CsCl-type cobalt monosilicide; r2SCAN meta-GGA (remark: doubtful: it includes the strain energy of another functional's geometry); energy difference ΔE with respect to the P213 phase 153.6 meV atom⁻¹
silica (space group I4₁/amd); SCAN; energy difference ΔE with respect to the P213 phase 190.1 meV atom⁻¹
ruthenium monosilicide (space group F-43m); DFT (PBE); energy difference ΔE with respect to the P213 phase 919.8 meV atom⁻¹
iron monosilicide (space group P6₃/mmc), starting prototype: wurtzite; DFT (PBE) (remark: doubtful: it includes the strain energy of another functional's geometry); energy difference ΔE with respect to the P213 phase 789.4 meV atom⁻¹
B2 NiSi (space group Pm-3m); TPSS (remark: doubtful: it includes the strain energy of another functional's geometry); energy difference ΔE with respect to the P213 phase 108.7 meV atom⁻¹